tetragonal Ti₂Pt (100) in I4/mmm, film thickness 7.8 Å / DFT (r2SCAN) / surface energy: 2.44 J/m²
α-SnS in Pnma, Mo substituting for Sn, 1 in 16 / AK13 / net spin moment of the cell: 1.999 μB / largest spin moment on one atom: 2.027 μB
trigonal Sc₂CuGa₃ in P3m1 / hybrid DFT (HSE06) (remark: doubtful: it includes the strain energy of another functional's geometry) / formation energy: -0.63 eV per atom
monoclinic CaP₄ in P2₁/c / DFT (PBEsol) (remark: doubtful: the gap is so narrow that the bands may be inverted) / hole mass (harmonic mean over directions): 0.536 m_e
orthorhombic TaNb₂Si₆ in C222 / DFT (r2SCAN) / volume: 14.5 Å³ per atom
rhombohedral Cd₆HgS₃Te₄ in R3m / HISS / calculated widest gap near the Fermi level: 0.744 eV / calculated gap between filled and empty levels: 0.744 eV
monoclinic NiAu₂Sn₄ (001) in C2/m, film thickness 11.5 Å / hybrid DFT (HSE06) / work function: 4.57 eV
monoclinic Na₂Al₂SSe₃ in C2 / r²SCANh / calculated widest gap near the Fermi level: 4.117 eV / calculated gap between filled and empty levels: 4.117 eV